Calculated properties

Formula  Space group  System  Functional  Remark  Result  expt.
Mg3BN3  P4/mmm  -  HSE06  -  computed lowest direct band-gap energy E_dir 1.411 eV  -
C10H12As2O4  P-1, #2  -  r2SCAN+D4  -  average electron effective mass 1.69 m0  -
Sc2C  P-3m1, #164  -  PET-OMat-S (machine-learned potential)  -  VRH shear modulus G 24.04 GPa; aggregate Young's modulus Y (VRH) 64.77 GPa; C11 172.7 GPa; C12 56.68 GPa; C13 13.98 GPa; C33 136.2 GPa  -
NiAs-type MgTe  -  under biaxial strain of +3% in the (0001) plane  M06-SX  -  computed energy band gap 1.5 eV  unstrained MgTe (phase not stated): band gap 3.49 eV
La2Ru2GaSi  P4mm, #99  constrained to the La2Ru2SnSi lattice  r2SCAN  -  density of states within about 0.2 eV of the Fermi energy 0.823 states/eV per atom  -
C6H12N2O4Sn  C2/c, #15  -  HSE06  -  computed lowest direct band-gap energy E_dir 5.137 eV  -
Sc4Ag2AuAl  R-3m  -  SevenNet-0 (machine-learned potential)  -  VRH shear modulus G 12.21 GPa; aggregate Young's modulus Y (VRH) 34.84 GPa; C11 99.30 GPa; C12 69.44 GPa; C13 64.65 GPa; C33 118.3 GPa  -
Al3Si5N9O  Pbcm, #57  -  HSE06  -  mass density 3.290 g/cm3; nearest-neighbor distance averaged over all atoms 1.722 Å; cell parameter a 4.711 Å; cell parameter along the b axis 15.82 Å; length of lattice vector c 9.844 Å; mean bond length between the Al site and its 6 nearest neighbours 2.199 Å  -
C7H7NO2Se4  P21/c  -  HSE06+D3  doubtful  average electron effective mass 3.53 m0  -
CH3F2NOS  P-1, #2  under biaxial strain of +2% in the (100) plane  r2SCAN+D3(BJ)  -  mean atomic volume 11 Å^3/atom  -
In2CN2O2  P6_3/mmc, #194  -  MACE-MPA-0 (machine-learned potential)  -  mean atomic volume 13 Å^3/atom  -
ZrPd6Ga  Amm2, #38  under biaxial strain of +0.5% in the (001) plane  HSE06  -  density of states within about 0.4 eV of the Fermi energy 0.218 states/eV per atom  -
HfSn2Se6  R-3, #148  under biaxial strain of -2% in the (0001) plane  HSE06+D3  -  cell parameter a 6.454 Å; length of lattice vector c 19.45 Å; mass density 6.317 g/cm3; nearest-neighbor distance averaged over all atoms 2.674 Å; d_min(Sn–first shell) 2.680 Å; longest Sn–neighbour distance in the first coordination sphere 2.681 Å  -
HfGe  Pnma, #62  constrained to the HfSi lattice  PBEsol  -  density of states within about 0.4 eV of the Fermi energy 0.246 states/eV per atom; VRH shear modulus G 94.77 GPa; aggregate Young's modulus Y (VRH) 243.1 GPa; VRH Poisson's ratio 0.283; speed of sound (longitudinal, polycrystalline) 5.003 km s⁻¹; polycrystalline shear wave velocity 2.753 km s⁻¹  -
NaCu2LaP2  P-3m1, #164  -  PET-OMAD-S (machine-learned potential)  -  C44 30.23 GPa; VRH Poisson's ratio 0.198; speed of sound (longitudinal, polycrystalline) 4.437 km s⁻¹; polycrystalline shear wave velocity 2.724 km s⁻¹; Debye temperature Θ_D from the average sound velocity 337.5 K  -
VBSbO  P4/nmm, #129  -  MS2  -  density of states within about 0.2 eV of the Fermi energy 0.440 states/eV per atom; spin polarisation in the vicinity of the Fermi level 61.87 %; largest single-site spin moment (m_max) 2.334 μ_B  -